With transition-state theory on HSE06-D3(BJ)//r2SCAN+rVV10, we obtain for the reaction ZrCl4 → ZrCl3* + Cl* on a-HfO2 (6.7 OH/nm²) (1.19 nm² cell, gas at 10 Pa) (remark: r2SCAN+rVV10 missed its lab check on sticking probabilities; includes a surface proton's move; one patch of a glass that a learned potential made) a log10 of the rate constant of the reaction from the adsorbed state in s⁻¹ (250 °C) of 4.7.